DFT results

HSE06 on r2SCAN+rVV10 geometries gives monolayer NbOCl2 (NbOI2 type) (at +2% strain along the metal-oxygen chain axis with the other axis held, in a form with no polar shift, on the polar form's lattice) (remark: not checked against measurements) an energy relative to the polar form of 245.09 meV per 8-atom cell.
r2SCAN+rVV10 gives single-layer NbOI2 with the NbOI2 structure (unpolarized state clamped to the polar lattice, -4% equibiaxial strain) (remark: not checked against measurements; it has no polar well) an energy relative to the polar form of 0.0 meV per 8-atom cell.
r2SCAN meta-GGA gives monolayer NbOBr2 (NbOI2 type) (at +4% strain along the metal-oxygen chain axis with the other axis held, in a form with the cell's two metals shifted opposite ways, on the polar form's lattice) (remark: not checked against measurements) an energy relative to the polar form of 26.60 meV per 8-atom cell.